Formula; Space group; System; Functional; Remark; Result
intermetallic Ca2IrPd3Sn4; P-4m2, #115; -; GGA-PBEsol; -; N(E) within ~0.4 eV of E_F 0.454 states/eV per atom
Hg2CuTi-type CrFe2Ga; -; -; TPSS; doubtful; "N(E) within ~0.4 eV of E_F 0.824 states/eV per atom; near-E_F spin polarization -19.78 %; highest spin moment of any atom 2.564 μ_B"
zirconium titanium telluride ZrTi3Te8; R-3m, #166; -; rVV10; -; "N(E) within ~0.4 eV of E_F 0.540 states/eV per atom; isotropic shear modulus μ (Hill approximation) 11.68 GPa; Young's modulus E in the Hill approximation 30.90 GPa; elastic stiffness coefficient c11 65.98 GPa; elastic stiffness coefficient c12 18.15 GPa; elastic stiffness coefficient c13 16.13 GPa"
yttrium gold telluride Y7Au2Te2; Imm2, #44; Cl incorporated on the Te sublattice (8-fold site), substitution level 1/6; r2SCAN-L; -; N(E) within ~0.4 eV of E_F 0.936 states/eV per atom
palladium zinc selenide Pd8Zn2Se; P4/mmm, #123; Br incorporated on the Se sublattice, substitution level 1/4; MS-PBEl; -; N(E) within ~0.4 eV of E_F 0.662 states/eV per atom
intermetallic Pt2Pd8Sn; P-1, #2; neutral vacant Pt site, 33-site supercell; HSE; -; N(E) within ~0.4 eV of E_F 0.824 states/eV per atom
intermetallic PuIn3; Pm-3m, #221; neutral vacant Pu site, 32-site supercell; HSE; -; "N(E) within ~0.4 eV of E_F 0.539 states/eV per atom; near-E_F spin polarization 6.57 %; net spin magnetisation per cell 5.315 μ_B; highest spin moment of any atom 5.393 μ_B"
intermetallic WPd9Zn2; P4/mmm, #123; -; GGA-PBEsol; -; N(E) within ~0.4 eV of E_F 0.691 states/eV per atom
ZrTiSe4; P2/m; Bi substituting for Zr, 1 in 4; r2SCAN+D3(BJ); -; N(E) within ~0.4 eV of E_F 0.274 states/eV per atom
intermetallic Sc3Ru2Pt; P-3m1, #164; neutral Ru-on-Sc antisite (next to 4 Pt and 4 Ru), 36-site supercell; r2SCAN+SOC; -; N(E) within ~0.4 eV of E_F 0.435 states/eV per atom
intermetallic Ta2Mo9; P-1, #2; Nb incorporated on the Ta sublattice, substitution level 1/6; GGA-PBEsol; -; N(E) within ~0.4 eV of E_F 0.514 states/eV per atom
intermetallic ScIr2Ga4; R-3m, #166; neutral Ir-on-Ga antisite (10-fold site), 49-site supercell; LAK; -; N(E) within ~0.4 eV of E_F 0.372 states/eV per atom
zirconium tungsten molybdenum sulfide ZrWMo2S8; P-6m2, #187; Re incorporated on the Mo sublattice, substitution level 1/6; GFN1-xTB (tight binding); doubtful: it relaxed to a cell whose proportions differ from the given one's by over 8%; N(E) within ~0.4 eV of E_F 0.341 states/eV per atom
AsHfPTi; P-6m2, #187; Sc incorporated on the Hf sublattice, substitution level 1/8; SG4; -; N(E) within ~0.4 eV of E_F 0.366 states/eV per atom
intermetallic TiTaRuAl5; P4/mmm, #123; neutral Ta-on-Al antisite (next to 8 Al and 4 Ta), 32-site supercell; r²SCAN; -; N(E) within ~0.4 eV of E_F 0.602 states/eV per atom
intermetallic YCo2In; Pmma, #51; -; r2SCAN+rVV10; -; "N(E) within ~0.4 eV of E_F 0.690 states/eV per atom; near-E_F spin polarization -33.17 %; highest spin moment of any atom 1.891 μ_B"
AlNTi2 MAX phase; -; Cr incorporated on the Ti sublattice, substitution level 1/16; GGA-PBEsol; -; "N(E) within ~0.4 eV of E_F 0.461 states/eV per atom; near-E_F spin polarization 1.18 %; net spin magnetisation per cell 1.006 μ_B; highest spin moment of any atom 0.978 μ_B"
BaLaO; P4/nmm; -; r²SCAN; doubtful: it relaxed to a cell whose proportions differ from the given one's by over 8%; N(E) within ~0.4 eV of E_F 1.088 states/eV per atom
intermetallic MgScCu2; Fm-3m, #225; Cd incorporated on the Mg sublattice, substitution level 1/8; HSE; -; N(E) within ~0.4 eV of E_F 0.530 states/eV per atom
Hf3S5Te; P3m1, #156; Sb incorporated on the Te sublattice, substitution level 1/4; OFR2; -; N(E) within ~0.4 eV of E_F 0.197 states/eV per atom
thallium manganese vanadium bromide TlMnVBr6; P312, #149; neutral H interstitial defect, 27-site supercell; r²SCAN; -; "N(E) within ~0.4 eV of E_F 0.200 states/eV per atom; near-E_F spin polarization 100 %; net spin magnetisation per cell 22 μ_B; highest spin moment of any atom 4.582 μ_B"
nickel silicide Ni2Si; P-62m, #189; -; BEEF-vdW; doubtful: the average over energy may be far from the value at the Fermi level itself, and can even change the other way; N(E) within ~0.4 eV of E_F 0.419 states/eV per atom
intermetallic Y2Pt2Bi; P4/mbm, #127; neutral vacant Y site, 30-site supercell; rev-vdW-DF2; -; N(E) within ~0.4 eV of E_F 0.455 states/eV per atom
silver technetium iodide Ag2TcI6; R-3, #148; neutral Li interstitial defect, 36-site supercell; optB88-vdW; -; N(E) within ~0.4 eV of E_F 0.796 states/eV per atom
intermetallic Co2Pt2Rh3; Cm, #8; -; GGA-PBEsol; -; "N(E) within ~0.4 eV of E_F 1.423 states/eV per atom; near-E_F spin polarization -11.80 %; highest spin moment of any atom 1.818 μ_B"
MoS2Se2Ta; P3m1, #156; -; r2SCAN+rVV10; -; N(E) within ~0.4 eV of E_F 0.339 states/eV per atom
strontium zinc gallium germanide Sr2Zn4Ga3Ge; C222, #21; neutral Ge-on-Ga antisite (4-fold site), 30-site supercell; mBEEF; -; N(E) within ~0.4 eV of E_F 0.329 states/eV per atom
Nb4S3Se3; Pm, #6; -; BEEF-vdW; -; N(E) within ~0.4 eV of E_F 0.495 states/eV per atom
hafnium zirconium niobium nitride Hf2ZrNbN4; Pmm2, #25; -; GGA-PBEsol; -; N(E) within ~0.4 eV of E_F 0.332 states/eV per atom
In5AlN4P2; P3m1; -; r²SCAN; -; N(E) within ~0.4 eV of E_F 0.081 states/eV per atom
strontium palladium silicide SrPd3Si; P4/nmm, #129; neutral vacant Pd site (9-fold site), 40-site supercell; r2SCAN+SOC; -; N(E) within ~0.4 eV of E_F 0.399 states/eV per atom
Pd2S2SeTe; P1, #1; -; rVV10; -; N(E) within ~0.4 eV of E_F 0.246 states/eV per atom